DFT results

Ca₂Au₃Zn₆ (P31m), Zn_Au[0], 33-atom cell, μ_i = μ_i(pure element); PET-OMAD-S (machine-learned potential); defect formation energy 0.77 eV
CaLa₅Au₆ (C2/m), Caᵢ[0], 24-atom cell, μ_i = μ_i(pure element); AM05 (remark: doubtful: it includes the strain energy of another functional's geometry); defect formation energy 1.13 eV
Cu3N (Pm-3m), Ir substituting for Cu, 1 in 24; r2SCAN meta-GGA (remark: doubtful: the moment doesn't fit the electron count, so bands are partly filled on this k-mesh); net μ_spin per cell 1.111 μ_B; largest atomic spin magnetic moment 0.497 μ_B
chalcopyrite AgAlS2 (I-42d), Sn substituting for S, 25% Sn; HISS; calculated largest spacing between adjacent energy levels near the Fermi level 1.420 eV; calculated electronic gap between occupied and empty levels 1.420 eV [expt.: undoped AgAlS2 (chalcopyrite, I-42d): band gap = 3.13 eV]
Sc5Se4S (Immm), (010) surface, 5.3 Å film; r2SCAN meta-GGA; average nearest-neighbor distance ⟨d_NN⟩ 2.671 Å; film thickness t from the outermost nuclear positions 3.469 Å; minimum interatomic distance 2.565 Å
BaSr8MgLa2 (Imm2); r2SCAN+SOC (remark: doubtful: it includes the strain energy of another functional's geometry); enthalpy of formation 0.13 eV/atom
ordered MoS₀.₅Te₁.₅ (P3m1), V_Mo[0] (site 4 of 4), cell size N_atoms = 36; r2SCAN+rVV10; calculated electronic gap between occupied and empty levels 0.000 eV
SrGaAlS₄ (101) surface (P4/nbm), 9.2 Å thin film; rev-vdW-DF2 (remark: doubtful: the cell isn't fully relaxed); electron affinity 3.94 eV
Al₂C (112̄0) surface (P3̄m1), 4.6 Å thin film; r2SCAN meta-GGA; surface energy 2.09 J m⁻²
Rh₄Ni (101) surface (I4/m), 9.4 Å thin film; r2SCAN meta-GGA; work function 4.58 eV
wurtzite gallium phosphide, Bi_Ga, 12.5% Bi-doped; WC; calculated electronic gap between occupied and empty levels 0.182 eV
ordered Cd₀.₄Zn₀.₆O (Imm2); r2SCAN meta-GGA; a 3.325 Å; cell parameter along the b axis 16.77 Å; c-axis lattice parameter 4.804 Å
L12 CoPt₃, Bi_Pt, 1 in every 24 substituted; r2SCAN meta-GGA; density of electronic states g(E) within roughly 0.4 eV on either side of the Fermi level 0.750 states/eV per atom; DOS spin polarization near E_F -23.19 %; net μ_spin per cell 22.89 μ_B; largest atomic spin magnetic moment 2.233 μ_B
AgCu₉ (110) surface (P4/mmm), 7.3 Å thin film; MEAM (force field); surface energy 1.23 J m⁻²
Hg2Zn4S5Se (P3m1), In substituting for Hg (site 1 of 2), 1 in 6; DFT (PBEsol); calculated largest spacing between adjacent energy levels near the Fermi level 0.325 eV; calculated electronic gap between occupied and empty levels 0.000 eV
ordered In₀.₅Ga₀.₅As, film, in (110) orientation,, approx. thickness 8 Å, P instead of the outermost As; DFT (PBEsol); ionization potential (IP) 5.18 eV
B20 nickel monosilicide (P2₁3); r2SCAN+SOC; density of electronic states g(E) within roughly 0.4 eV on either side of the Fermi level 0.322 states/eV per atom
La2Ag3CuAl4 (C222), Sr substituting for La, 1 in 6; MACE-MPA-0 (machine-learned potential); substitution energy 0.63 eV
LiFePb₂O₆, film, in (010) orientation,, ≈8-Å-thick layer with the outermost Pb substituted by Zr, indices in the ordered crystal's lattice basis; r2SCAN meta-GGA; largest atomic spin magnetic moment 3.289 μ_B
BaCuCoF₆ (100) surface (C2), 8.4 Å thin film; r2SCAN meta-GGA (remark: doubtful: it includes the strain energy of another functional's geometry); surface energy 0.44 J m⁻²
Sr₃Cu₂O₅ (010) surface (Immm), 5.9 Å thin film; HSE06 hybrid DFT; ionization potential (IP) 4.23 eV
V4W3 (I4/mmm), (001) surface, 10.6 Å film; DFT (PBEsol); work function 4.33 eV
CaPd2Sn, (100) film, about 8 Å thick (on the ordered crystal's own axes), with Pb for the outermost Sn; vdW-DF3-opt2; work function 3.65 eV
Ag₄Cu (110) surface (P4/nmm), 8.1 Å thin film; PET-OMat-S (machine-learned potential); surface energy 0.86 J m⁻²